DFT results

monoclinic Ba2In3Ge2 (C2/m, No. 12) was studied in DFT-r2SCAN, where its Ge NQCC (absolute value) equals 28.1 MHz and its highest NQR transition frequency for Ge equals 4.55 MHz.

SrBiTaO6 (P-31c) was studied in DFT-r2SCAN, where its bulk modulus equals 90 GPa.

cubic La4MgRu (F-43m, No. 216) was studied in DFT-r2SCAN, where its La 5d contribution to N(EF) in states per eV per La atom equals 1.01, its La 4f contribution to N(EF) in states per eV per La atom equals 0.078 and its Ru 4d contribution to N(EF) in states per eV per Ru atom equals 0.34.

Within DFT-r2SCAN, monoclinic PdAg (C2/m, No. 12) is found to have an electronic density of states at the Fermi level N(EF) of 0.35 per eV per atom.

Within DFT-r2SCAN, monoclinic FeNi4Ir2 (C2/m, No. 12) is found to have an electric field gradient Vzz at Fe of -3.71 ×10²¹ V/m² and an asymmetry parameter of the electric field gradient at Fe of 0.97.

Within r2SCAN+U, RbCaPuCl6 (P-31c) is found to have an average Bader volume per Rb atom of 30.0 Å3, an average Bader volume per Ca atom of 13.2 Å3, an average Bader volume per Pu atom of 20.6 Å3 and an average Bader volume per Cl atom of 37.1 Å3.

Within DFT-r2SCAN, monoclinic LaCuH4 (P2_1/m, No. 11) is found to have an enthalpy of formation of -0.45 eV atom⁻¹.

ScZr3N (Pm-3m) was studied in DFT-r2SCAN, where its Sc 3d contribution to N(EF) in states per eV per Sc atom equals 1.34, its Zr 4d contribution to N(EF) in states per eV per Zr atom equals 0.82 and its N 2p contribution to N(EF) in states per eV per N atom equals 0.060.

Within DFT-HSE06, hexagonal Sc4SnN2S (P-6m2, No. 187) is found to have a calculated energy gap of 0.00 eV.

GaAl14Ge (Amm2) was studied in DFT-r2SCAN, where its single-crystal elastic constant C11 equals 135 GPa, its single-crystal elastic constant C12 equals 58.4 GPa, its single-crystal elastic constant C13 equals 61.7 GPa, its single-crystal elastic constant C22 equals 133 GPa, its single-crystal elastic constant C23 equals 69.8 GPa and its single-crystal elastic constant C33 equals 131 GPa.

orthorhombic Mo5MnRh6 (Cmmm, No. 65) was studied in DFT-r2SCAN, where its net spin moment equals 0.00 Bohr magnetons per atom.

Within DFT-r2SCAN, orthorhombic LaMg5Ge2 (Immm, No. 71) is found to have a λ at the reflectance dip of 540 nm and a reflectance at the local minimum of the reflection spectrum of 53 %.

SrYCuSe3 (P21/m) was studied in r2SCAN+SOC, where its SOC-induced valence-band spin splitting equals 0.00 meV, its valence-band linear Rashba/Dresselhaus spin-splitting coefficient equals 0.00 eV Å, its SOC-induced conduction-band spin splitting equals 0.00 meV and its linear spin-splitting coefficient of the conduction band equals 0.00 eV Å.

CaTi(PO4)2 (C2/m) was studied in DFT-r2SCAN, where its bulk modulus equals 81 GPa.

Within r2SCAN+U, monoclinic RbMnW2O8 (C2/m, No. 12) is found to have an average Bader volume per Rb atom of 25.5 Å3, an average Bader volume per Mn atom of 7.7 Å3, an average Bader volume per W atom of 12.1 Å3 and an average Bader volume per O atom of 18.2 Å3.

Within r2SCAN shifted to the HSE06 gap, Ba3Rh2H12 (P-3m1) is found to have a photon energy hν at the 1 per micron onset of direct absorption of 4.31 eV, a calculated absorption threshold measured from the band-gap energy of 0.25 eV, a photon energy hν at the 10 per micron onset of direct absorption of 4.66 eV, an absorption coefficient at 589 nm from direct transitions of 0.00 per μm and a maximum theoretical PV efficiency for a 0.5-micrometer-thick absorber (direct absorption only) of 0.0 %.